IrPdSb₆ (space group C2/m) / r2SCAN+rVV10 / mean Bader basin volume V_Bader of Ir: 22.9 Å3 / mean Bader basin volume V_Bader of Pd: 20.1 Å3 / mean Bader basin volume V_Bader of Sb: 26.9 Å3
Bi₂GaSn (space group P4/mmm) / r2SCAN+rVV10 / mean Bader basin volume V_Bader of Ga: 22.4 Å3 / mean Bader basin volume V_Bader of Sn: 27.2 Å3 / mean Bader basin volume V_Bader of Bi: 30.3 Å3
K₂Mg₃P₄Si (space group C222) / r2SCAN meta-GGA / mean Bader basin volume V_Bader of K: 23.5 Å3 / mean Bader basin volume V_Bader of Mg: 6.3 Å3 / mean Bader basin volume V_Bader of Si: 10.9 Å3 / mean Bader basin volume V_Bader of P: 41.4 Å3
Al₂Ba₂CaF₁₄Mg (space group C2/c) / r2SCAN meta-GGA / mean Bader basin volume V_Bader of Ba: 23.3 Å3 / mean Bader basin volume V_Bader of Ca: 11.3 Å3 / mean Bader basin volume V_Bader of Mg: 4.5 Å3 / mean Bader basin volume V_Bader of Al: 3.0 Å3 / mean Bader basin volume V_Bader of F: 13.5 Å3
TlLaCdCl6 (space group P-31c) / r2SCAN+rVV10 / mean Bader basin volume V_Bader of Tl: 32.8 Å3 / mean Bader basin volume V_Bader of La: 21.1 Å3 / mean Bader basin volume V_Bader of Cd: 15.9 Å3 / mean Bader basin volume V_Bader of Cl: 34.6 Å3
AsY₂Zn (space group Amm2) / r2SCAN meta-GGA / mean Bader basin volume V_Bader of Y: 17.6 Å3 / mean Bader basin volume V_Bader of Zn: 25.7 Å3 / mean Bader basin volume V_Bader of As: 30.1 Å3
AgAu₃Bi₄Sr₂ (space group P4̄m2) / r2SCAN+rVV10 / mean Bader basin volume V_Bader of Sr: 21.7 Å3 / mean Bader basin volume V_Bader of Ag: 22.9 Å3 / mean Bader basin volume V_Bader of Au: 29.2 Å3 / mean Bader basin volume V_Bader of Bi: 30.5 Å3
C15 TbMn2 (space group Fd-3m) / r2SCAN meta-GGA / mean Bader basin volume V_Bader of Tb: 19.2 Å3 / mean Bader basin volume V_Bader of Mn: 20.6 Å3
La₂MgPd₂ (space group P4/mbm) / r2SCAN meta-GGA / mean Bader basin volume V_Bader of La: 23.8 Å3 / mean Bader basin volume V_Bader of Mg: 16.2 Å3 / mean Bader basin volume V_Bader of Pd: 30.7 Å3
Cl₇Dy₂Rb (space group Pnma) / r2SCAN+rVV10 / mean Bader basin volume V_Bader of Rb: 27.9 Å3 / mean Bader basin volume V_Bader of Dy: 15.0 Å3 / mean Bader basin volume V_Bader of Cl: 30.5 Å3
Sr2AgBiO6 (space group P21/c) / r2SCAN meta-GGA / mean Bader basin volume V_Bader of Ag: 16.0 Å3 / mean Bader basin volume V_Bader of Sr: 16.9 Å3 / mean Bader basin volume V_Bader of Bi: 13.0 Å3 / mean Bader basin volume V_Bader of O: 14.5 Å3
RaPb3Br8 (space group Pm-3m) / r2SCAN+rVV10 / mean Bader basin volume V_Bader of Ra: 30.5 Å3 / mean Bader basin volume V_Bader of Pb: 25.5 Å3 / mean Bader basin volume V_Bader of Br: 36.5 Å3